DFT results

We ran r2SCAN+D3 on melt-quenched amorphous GeSiAsSeS (atomic ratio Ge:Si:As:Se:S = 16:9:22:32.9:20.1) (remark: a learned potential made the glass) and found that its formation energy is -0.205 eV/atom.
We ran DFT-r2SCAN on melt-quenched amorphous Al–Si–Y–O (21.7 at.% Al, 9.5 at.% Si, 6.9 at.% Y and 61.9 at.% O) (remark: a learned potential made the glass) and found that its formation energy is -3.192 eV/atom.
We ran DFT-r2SCAN on melt-quenched amorphous Al–Sr–Si–O (29 at.% Al, 6.5 at.% Sr, 4.8 at.% Si and 59.7 at.% O) (remark: a learned potential made the glass) and found that its formation energy is -3.151 eV/atom.
We ran DFT-r2SCAN on melt-quenched amorphous Si–Y–O–N (25.6 at.% Si, 11.5 at.% Y, 51.5 at.% O and 11.3 at.% N) (remark: a learned potential made the glass) and found that its formation energy is -2.801 eV/atom.
When melt-quenched amorphous Al–Si–Sc–La–O (16.9 at.% Al, 11.7 at.% Si, 6 at.% Sc, 3 at.% La and 62.3 at.% O) is calculated with DFT-r2SCAN (remark: a learned potential made the glass), the formation energy is -3.188 eV/atom.
We ran r2SCAN+rVV10 on melt-quenched amorphous SbSe (atomic ratio Sb:Se = 27:73) (remark: a learned potential made the glass) and found that its formation energy is -0.082 eV/atom.
When melt-quenched amorphous Si–Al–Y–O (19.8 at.% Si, 10.5 at.% Al, 5.8 at.% Y and 64 at.% O) is calculated with DFT-r2SCAN (remark: a learned potential made the glass), the formation energy is -3.095 eV/atom.
When melt-quenched amorphous Si27.7Mg5.3Y2.5O64.5 is calculated with DFT-r2SCAN (remark: a learned potential made the glass), the formation energy is -2.971 eV/atom.
When amorphous Ge34Se66 is calculated with r2SCAN+D3 (remark: a learned potential made the glass), the formation energy is -0.182 eV/atom.
We ran r2SCAN+D3 on melt-quenched amorphous SiSbTeSe (atomic ratio Si:Sb:Te:Se = 8:22:46.9:23.1) (remark: a learned potential made the glass) and found that its formation energy is -0.090 eV/atom.
We ran r2SCAN+D3 on melt-quenched amorphous AsSbSe (atomic ratio As:Sb:Se = 29:24:47) (remark: a learned potential made the glass) and found that its formation energy is -0.071 eV/atom.
When amorphous Al52Si27Mg13Ti8 oxide is calculated with DFT-r2SCAN (remark: a learned potential made the glass), the formation energy is -3.043 eV/atom.